{"compound": "TaAsCl", "system": "sheet", "method": "r2SCAN", "min. optical phonon freq. at Γ (imag. as negative) [cm-1]": 92.74}
{"compound": "Sc3C2Br", "space_group": "P-3m1", "system": "at the lattice parameters of Sc3C2Cl", "method": "SevenNet-0 (machine-learned potential)", "min. optical phonon freq. at Γ (imag. as negative) [cm-1]": 110.6}
{"compound": "vanadium silicide V3Si", "space_group": "Fm-3m", "method": "SevenNet-l3i5 (machine-learned potential)", "min. optical phonon freq. at Γ (imag. as negative) [cm-1]": 186.3}
{"compound": "SiS2", "space_group": "P21/c", "method": "PBE+D3(BJ)", "min. optical phonon freq. at Γ (imag. as negative) [cm-1]": 80.36, "orientationally averaged electronic relative permittivity εr,∞": 4.798, "long-wavelength refractive index n∞ averaged over polarisation directions": 2.190}
{"compound": "MgGeN2", "space_group": "P3m1", "method": "PET-OMat-S (machine-learned potential)", "min. optical phonon freq. at Γ (imag. as negative) [cm-1]": 143.7}
{"compound": "Zr-Mo-Fe compound Zr4Mo5Fe3", "space_group": "C2/m", "method": "PET-OMat-S (machine-learned potential)", "min. optical phonon freq. at Γ (imag. as negative) [cm-1]": 81.42}
{"compound": "zinc-blende InP", "space_group": "F-43m", "system": "uniaxial strain ∥ [110]: -2.25%", "method": "r2SCAN", "min. optical phonon freq. at Γ (imag. as negative) [cm-1]": 296.3}
{"compound": "P2TeSe", "space_group": "R-3m", "method": "SevenNet-0 (machine-learned potential)", "min. optical phonon freq. at Γ (imag. as negative) [cm-1]": -194.8}
{"compound": "lutetium niobium oxide LuNbO4", "space_group": "P-4m2", "method": "PBE", "min. optical phonon freq. at Γ (imag. as negative) [cm-1]": -183.2}
{"compound": "cesium potassium sulfide CsKS", "space_group": "F-43m", "method": "PET-OMAD-S+D3(BJ) (machine-learned potential)", "min. optical phonon freq. at Γ (imag. as negative) [cm-1]": 95.84}
{"compound": "B2 RuAl", "system": "under uniaxial strain of +2% in the [111] direction, other dimensions fixed", "method": "PBE", "min. optical phonon freq. at Γ (imag. as negative) [cm-1]": 280.2}
{"compound": "hexagonal Rb3Sb", "space_group": "P63/mmc", "system": "uniaxial strain ∥ [1-100]: -1.5%", "method": "PBEsol", "min. optical phonon freq. at Γ (imag. as negative) [cm-1]": 29.45}
{"compound": "L10-ordered FePt", "system": "(001) in-plane biaxial strain of +1%, no out-of-plane cell relaxation", "method": "SevenNet-0 (machine-learned potential)", "min. optical phonon freq. at Γ (imag. as negative) [cm-1]": 98.94}
{"compound": "Pb2GeSi", "space_group": "R3m", "method": "PBE", "min. optical phonon freq. at Γ (imag. as negative) [cm-1]": 33.10}
{"compound": "aluminum vanadium phosphide Al3V3P8", "space_group": "R3", "method": "PET-OMat-S (machine-learned potential)", "min. optical phonon freq. at Γ (imag. as negative) [cm-1]": 64.37}
{"compound": "CoCl2", "system": "sheet, +3.6% biaxial strain in its plane", "method": "RPBE", "min. optical phonon freq. at Γ (imag. as negative) [cm-1]": 134.8}
{"compound": "chromium niobium selenide CrNbSe4", "space_group": "Cmmm", "method": "MACE-MPA-0 (machine-learned potential)", "min. optical phonon freq. at Γ (imag. as negative) [cm-1]": 24.75}
{"compound": "calcite-type AlBO3", "space_group": "R-3c", "method": "r2SCAN", "min. optical phonon freq. at Γ (imag. as negative) [cm-1]": 322.2}
{"compound": "gallium selenide GaSe", "system": "2D sheet, biaxial strain ε∥ = +0.75%", "method": "PBEsol+D3", "min. optical phonon freq. at Γ (imag. as negative) [cm-1]": 54.67}
{"compound": "strontium lead niobium oxide Sr2PbNbO6", "space_group": "P4/mmm", "method": "SevenNet-0 (machine-learned potential)", "min. optical phonon freq. at Γ (imag. as negative) [cm-1]": -171.3}
{"compound": "TaSbO5", "space_group": "Pmma", "method": "PBEsol", "min. optical phonon freq. at Γ (imag. as negative) [cm-1]": -59.15}
{"compound": "tin oxide SnO", "space_group": "Pmn21", "system": "uniaxial strain ∥ [001]: +0.5%", "method": "PBE+D3(BJ)", "min. optical phonon freq. at Γ (imag. as negative) [cm-1]": 95.81}
{"compound": "sodium calcium lanthanum chloride NaCaLaCl6", "space_group": "P312", "method": "AM05", "min. optical phonon freq. at Γ (imag. as negative) [cm-1]": 29.81}
{"compound": "Ga2NAs", "space_group": "P-4m2", "method": "PBEsol", "min. optical phonon freq. at Γ (imag. as negative) [cm-1]": 103.2}